Calculated properties

rev-vdW-DF2 gives an ordered monolayer of the phosphonic acid C8H19O3P (R-PO(OH)2 → RPO3* + H2, R = octyl) on bare Ni(111) (remark: not checked against measurements; a small difference, which magnifies errors) an incremental reaction energy per added molecule (3.21 → 3.85 nm⁻², negative if exothermic) of 0.9 eV and an incremental reaction energy per added molecule (3.85 → 4.81 nm⁻², negative if exothermic) of -2.6 eV.
r²SCAN predicts that an O atom (bonded to 1 Ga and 2 Zn; 3.75 Å from the defect) at interstitial H (charge +1; as a hydroxyl; nearest metals Ga at 2.4 Å, Zn at 2.6 Å, Ga at 2.7 Å, Ga at 2.9 Å and Zn at 3.0 Å) in amorphous In-Ga-Zn oxide (In:Ga:Zn = 1:3:2) (remark: not checked against measurements; a learned potential made the glass; without the cell's charged background, about 0.2 eV higher per unit of positive charge; with the core hole its sign may differ) has an initial-state contribution to the O 1s binding energy shift from the average over O atoms in the defect-free film of -0.23 eV and an O 1s binding energy shift without final-state effects, relative to the same atom in the absence of the defect of 0.03 eV.
r²SCAN predicts that cleavage through a sheet of Al on Cu sites in the (100) plane of Cu [Fm-3m] (3.92 Al per nm² or 1 per 4 primitive cells of the plane, neutral cell, cut between atomic planes 1.79 Å apart) has a decohesion stress at 0.25 Å opening without atomic relaxation of 17.7 GPa, a decohesion stress at 0.45 Å opening without atomic relaxation of 22.6 GPa, a decohesion stress at 0.56 Å opening without atomic relaxation of 23.2 GPa, a decohesion stress at 0.65 Å opening without atomic relaxation of 22.9 GPa, a decohesion stress at 0.9 Å opening without atomic relaxation of 20.3 GPa and a decohesion stress at 1.4 Å opening without atomic relaxation of 12.4 GPa.
r²SCAN gives an O atom (bonded to 3 In and 1 Ga at 1.88 to 2.34 Å) in amorphous In-Ga-Zn-O (In:Ga:Zn = 5:1:6) (sample 7, generated by quenching, no defect introduced) (remark: such values missed their lab check; a learned potential made the glass) a ¹⁷O NMR quadrupolar coupling parameter C_Q of 3.57 MHz and an EFG asymmetry parameter η of 0.55.
r2SCAN on r2SCAN+rVV10 geometries predicts that the reaction Hf-O + CH3OH → Hf-OCH3 + H-O of one molecule with one Hf-O bond in HfSiO4 (amorphous) (attack at the Hf of one HfO7 unit, on a typical 2.19 Å bond whose leaving O is linked to 1 Si and 2 Hf at 87° and 136° to it) (remark: not checked against measurements; a learned potential made the glass; other bonds change too; the search is unsure in glasses with a metal) has an initial-state energy (molecule next to the bond) referenced to the free gas and the bare glass of -0.66 eV.
r2SCAN ΔSCF on r2SCAN+rVV10 geometries predicts that a C atom (in C12H29N3Ta; bonded to 3 H and C; one of 7 alike) of the adsorbed product of the step O-H* + Ta(NtBu)(NEt2)3 → O-Ta(NtBu)(NEt2)2* + HNEt2 on (0001)-oriented hexagonal La2O3 with a hydroxylated surface carrying 10.0 OH sites per nm² (θ = 0.83 nm⁻²) (remark: its lab check passed, but had no case like this; one of several forms of this termination; the surface is metastable, as it has a lower form; the product may have lower forms; a little less sure, as it converged slowly) has a C 1s binding energy (referenced to the vacuum level of the adsorbate-free surface, calibrated to one measured line) of 288.30 eV.
r2SCAN+rVV10 gives NaCl-type ZnO with lithium substituting for 8.33% of the cations and charge-balancing vacancies at 4.17% of the oxygen positions (cell and ions relaxed to zero stress, single Zn44Li4O46 SQS cell) a Zn effective coordination number of 5.7, a mean bond length around Zn of 2.105 Å, a Li effective coordination number of 5.7, a mean bond length around Li of 2.174 Å, an O effective coordination number of 5.8 and a mean bond length around O of 2.110 Å.
DD-r2SCAN predicts that a H–W defect pair (H_i–W_Hf) in HfZrO4 (hafnium zirconate) [Pc] (overall spin moment 0 μB when the defect charge is +3, 1 μB when it is +2) (remark: the pair isn't bound at some charges; such barriers missed their lab check, and real ones can be far lower) has a Marcus activation energy for electron capture by the defect in charge state +3 of 1.10 eV.
rev-vdW-DF2 predicts that the reaction N2O* → NO* + N* on Ru(0001) precovered with 5.9 Cl per nm² (1.02 nm² cell) (remark: not checked against measurements) has a ΔE of reaction with adsorbates at infinite separation of -1.93 eV.
HSE predicts that a Zr–Y defect pair (Zr_Al–Y_Al) in wurtzite aluminium nitride (charge -1, spin 1, about Cs symmetry, nucleus: Y with 5 N at 2.18 to 2.87 Å, part of the defect, 2.89 Å from the atom with the most spin) (remark: hardly checked against measurements for such a metal; sensitive to the k-mesh; the orbital term is left out, and may be large; the isotropic part lacks core polarization) has a smallest-magnitude principal value of the ⁸⁹Y hyperfine tensor of -4.19 MHz, an intermediate-magnitude principal value of the ⁸⁹Y hyperfine tensor of -10.2 MHz and a ⁸⁹Y HFC principal value (largest in magnitude) of -12.8 MHz.
TASK gives N_O defect near the interface between amorphous Al2O3 and the amorphous InGaZn4O7 beneath it (d = 2.2 Å from interface 1 into a-InGaZn4O7, local coordination 4 × Zn) (remark: one site in one model; includes a wider rearrangement of the stack; not converged with the cell's size; the same calculation in HSE06 missed its lab check) a defect effective U parameter centered on charge state +4 of -0.61 eV, a defect effective U parameter centered on charge state +3 of 1.15 eV, a defect effective U parameter centered on charge state +2 of -0.65 eV and a defect effective U parameter centered on charge state +1 of -0.09 eV.
PBEsol ΔSCF on r2SCAN+rVV10 geometries predicts that a C atom (bonded to H and 2 C; one of 5 alike) of intact adsorbed aniline on amorphous Ta2O5 surface at a coverage of 4.7 OH per nm² (θ = 0.79 nm⁻²) (remark: its lab check passed, but had no case like this; one small patch, and a learned potential made the glass; the surface is metastable, as it has a lower form) has a C 1s binding energy (referenced to the vacuum level of the adsorbate-free surface, calibrated to one measured line) of 289.50 eV.
r2SCAN with HSE06 band edges gives a substitutional S impurity at the N site (S_N) in Si2CN4 (silicon carbodiimide nitride) [Aea2] (at Wyckoff position 8b with 1 C neighbours, mean distance 1.21 Å, chemical potentials of 0 eV (S) and 0 eV (N) relative to their elemental phases) (remark: the host itself is unstable; the chemical potentials are unsure; not converged with the cell's size; an unsure finite-size correction; not checked against measurements) a defect formation energy at the valence band maximum (q = -3) of 16.79 eV.
r2SCAN+rVV10 gives Mn interstitial impurity inside a free-standing trigonal-prismatic (2H) MoTe2 monolayer (remark: such values missed their lab check) a double acceptor level (-1/-2) above Ev of 1.86 eV, a double acceptor level (-1/-2) below Ec of -0.69 eV and an ε(-1/-2) − E_vac of -3.21 eV.
r2SCAN-D4/SMD//B3LYP-D4 predicts that HF-mediated Y–O bond scission in the Y2O3 model cluster YCl2(H2O)-OY(OH)2(H2O) in water (3 additional explicit water molecules, 1 M etchant, pathway in which the metal first binds the incoming group) (remark: this method missed its lab check; includes the metal's uptake of water; the metal may hold too few waters; forms with a further bridge, which can be much lower, were left out) has a free energy at 25 °C of the intermediate with the bond unbroken and a new non-aqua ligand on the metal centre, relative to the isolated reactants of -146.3 kJ/mol, a ΔG of TS2 vs. separated reactants (Y–O cleavage, 25 °C) of -102.8 kJ/mol and a Gibbs free energy change from the separated reactants to the product complex at 25 °C of -113.8 kJ/mol.
r2SCAN+rVV10 predicts that a Cl atom (bonded to Si, and to Ir of the surface) of intact adsorbed SiMe2Cl2 on Ir(111) with a quarter monolayer of O adsorbed at fcc hollows in a (2×2) pattern (θ = 0.98 nm⁻²) (remark: at best metastable, as a reacted form is lower) has a length of the Cl–Si bond of 2.14 Å, an adsorbate–surface Cl–Ir bond length of 2.55 Å and a height z (z = 0 at the top heavy atom of the adsorbate-free surface) of 1.3 Å.
PBEsol + Landauer transport predicts that W substituting for Al at the (211) twin boundary of θ-CuAl2 (1.36 solutes per nm² of boundary) (remark: the same calculation in r2SCAN missed its lab check on pure metals' clean boundaries; may include another fault beside the boundary; may not be converged) has a change in specific resistance relative to the clean grain boundary of 0.102 fΩ m², a RA of 0.968 fΩ m², an average probability of electron reflection of 48.9 % and an area-normalized Landauer conductance of 0.5048 ×10¹⁵ S/m².
r2SCAN+rVV10 predicts that the reaction S(g) → S(surface) on clean p(2×2)-reconstructed Ge(100) surface with asymmetric (buckled) dimers after uptake of 0.8 S atoms/nm² (in-plane supercell area: 1.28 nm2) (remark: this method missed its lab check on metals) has an average reaction energy from zero to this coverage of -4.07 eV.
r2SCAN+rVV10 on rescaled rev-vdW-DF2 geometries gives the Ga_Si defect 3.4 Å beneath the Si/Ti-terminated (210) surface of TiSi (axes b < c < a) (remark: the same calculation in rev-vdW-DF2 missed its lab check on pure metals) a substitution energy E_sub with GaH3 gas minus 3/2 H2 as the Ga reservoir and solid Si as the Si reservoir of -0.92 eV and an E_segr from a like site at 5.0 Å depth to this site (negative if exothermic) of 0.08 eV.
transition-state theory on r2SCAN+rVV10 gives the reaction Si-O + HBr → Si-Br + H-O of one molecule with one Si-O bond in regular-density glassy SiO2 (structure created by bond switching) (for one representative 1.61 Å Si–O bond, attacked Si coordinated by 4 O, leaving O by 2 Si, Si–O–Si angle 146°) (remark: not checked against measurements; the glass is a bond-switching model; the attacked bond doesn't fully break; no tunnelling or back reaction) a log10 of the frequency factor in s⁻¹ at 900 °C, zero-point term included of 12.3.
LDA predicts that a perovskite SrTiO3/BaZrO3 (111) superlattice (1:1 cation-plane layering, stress-free cell, P1 symmetry, pc axes with a ≤ b ≤ c, single domain at 0 K under fixed strain) (remark: the same calculation in r2SCAN+rVV10 missed its lab check; a very soft mode makes the permittivity uncertain normal to the layers; its symmetry isn't settled; omits the quantum motion that keeps real SrTiO3 non-polar) has an orientationally averaged static dielectric constant of 127, a static permittivity ε⊥ perpendicular to the layers of 123, an εa(0) of 145, an εb(0) of 173 and a static k value in the c direction of 63.0.
r²SCAN predicts that Cu substituting for Ni at the Σ5 (210)[001] symmetric tilt grain boundary in fluorite NiSi2 (one solute atom per 1.30 nm²) (remark: not checked against measurements) has an energy of the solute at its most stable segregation site minus that on a substitutional site in bulk NiSi2 of -1.27 eV.
r2SCAN+rVV10 predicts that a free-standing β-Ga2O3 (100) slab (C2/m phase) with 6 cation layers (indexed on a 12.2 × 3.0 × 5.8 Å cell, 2×1 cell, bare, doped with 1 Sn for Ga and 1 N for O per 35 Å² cell, dopants in the outermost cation layer) (remark: not checked against measurements) has a mean change on doping in the bond vectors of cation layer 1, counted from the face near the dopants of 0.11 Å, a mean change on doping in the bond vectors of cation layer 2, counted from the face near the dopants of 0.02 Å, a mean change on doping in the bond vectors of cation layer 3, counted from the face near the dopants of 0.00 Å, a mean change on doping in the bond vectors of cation layer 4, counted from the face near the dopants of 0.00 Å, a mean change on doping in the bond vectors of cation layer 5, counted from the face near the dopants of 0.00 Å and a mean change on doping in the bond vectors of cation layer 6, counted from the face near the dopants of 0.00 Å.
r2SCAN on HSE06 geometries gives a vacancy of B next to interstitial H in BN [F-43m] (charge 0, spin 1, about C3v symmetry, nucleus: N with 4 B at 1.56 to 1.58 Å, 2.46 Å from the atom with the most spin, mean of 6 alike) (remark: in a test radical the isotropic part was over 25% off the all-electron value) an a_iso(¹⁴N) of 3.45 MHz and a ¹⁴N dipolar HFCC A_dip (A∥ = A_iso + 2A_dip) of 1.34 MHz.
rev-vdW-DF2 predicts that an ordered monolayer of the sulfonic acid C6H6O3S (R-SO3H → RSO3* + H*, R = phenyl, H* on a surface anion) on bare GaN(10-10) (4.06 molecules per nm², 2 per cell) (remark: not checked against measurements) has an energy change per molecule on reaction of the gas with the uncoated surface (negative if energy is released) of -3.65 eV and a reaction energy per unit area relative to the uncoated surface and gas-phase molecules (negative = favorable) of -14.8 eV/nm².
HSE06 on r2SCAN geometries predicts that a Ga atom (bonded to 4 O; 3.56 Å from the defect) at an O vacancy holding two H (charge 0; as two H on metals; the missing O was bonded to 1 Ga and 3 Zn; nearest metals Ga at 1.6 Å, Zn at 2.1 Å, Zn at 2.2 Å, Zn at 2.7 Å and Zn at 3.4 Å) in amorphous In-Ga-Zn oxide (In:Ga:Zn = 1:3:6) (remark: such values missed their lab check; a learned potential made the glass; the sign means little, as η is near 1) has a ⁷¹Ga NMR quadrupolar coupling parameter C_Q of -15.4 MHz.
r2SCAN+rVV10 gives rock-salt-structured CaO with Ca-site Ba substitution (4 in 16 f.u.) (space group P1, single quasi-random configuration, relaxed stress-free cell) (remark: not checked against measurements) an effective coordination number (ECoN) of Ca of 5.6, a maximum deviation of calcium from its ideal crystallographic position of 0.29 Å and a maximum deviation of oxygen from its ideal crystallographic position of 0.40 Å.
DD-PBE0 on r2SCAN geometries predicts that an extra nickel atom in fluorosilicate glass (SiOF) with F content of 7% (EF halfway between the valence and conduction band edges) (remark: not checked against measurements; the glass is a bond-switching model) has a lowest-energy charge state of 1 e.
PBEsol ΔSCF on r2SCAN+rVV10 geometries predicts that a C atom (in C2H5; bonded to 3 H and C) of reacted ZnEt2 (split into C2H5Zn (on C and Si) and C2H5 (on Si)) on clean 4H-SiC (11-20) (θ = 0.93 nm⁻²) (remark: its lab check passed, but had no case like this; other products may be lower) has a C 1s binding energy (referenced to the vacuum level of the adsorbate-free surface, calibrated to one measured line) of 290.21 eV and a C 1s chemical shift referenced to the substrate's own C 1s line of 2.11 eV.
r2SCAN on HSE06 geometries gives Ag on Ga's site in zinc-blende GaAs [F-43m] (charge -1, spin 1/2, about C1 symmetry, nucleus: Ga with 4 As at 2.42 to 2.46 Å, 2.42 Å from the atom with the most spin) (remark: sensitive to the k-mesh) a Voronoi spin population of the atom of 0.002 electrons.
PBEsol on rescaled r2SCAN geometries predicts that the Mn-Mn pair (Mn on Mo's site) in Mo [Im-3m] (108-site supercell, 4.48 Å apart, on lattice sites 4.46 Å apart, sharing 2 host neighbours, parallel moments) (remark: the same calculation in r2SCAN missed its lab check on indium's pairs in Cu and Ag; the functionals find different magnetic states) has a binding energy (positive for attraction) of -0.015 eV.
r²SCAN gives Br in an interstitial position (Br_i) in RhAl (rhodium aluminide) [Pm-3m] (ground-state configuration, Br adjacent to 2 Al and 4 Rh) a smallest ħω of the three localized Br modes in a rigid host lattice of 22 meV, an energy quantum of the second-highest of the three localised bromine vibrations with the host held fixed of 32 meV and a highest of the three localised-mode energies of bromine (frozen host) of 38 meV.